{"compound": "W2HfN3", "space_group": "P-3m1", "system": "on the lattice of HfTi2N3", "method": "DFT-PBEsol", "computed energy band gap [eV]": 0.0}
{"compound": "Li3Sb", "space_group": "Fm-3m", "method": "HSE06@PBE", "computed energy band gap [eV]": 1.2, "experimental value": "band gap = 1.25 eV (β)"}
{"compound": "MgAgY", "space_group": "P-62m", "system": "on the lattice of YAgGe", "method": "DFT-PBEsol", "computed energy band gap [eV]": 0.0}
{"compound": "SiGeN2O", "space_group": "Cc", "system": "+1% uniaxial strain along [100]", "method": "HSE06@PBE", "computed energy band gap [eV]": 5.1}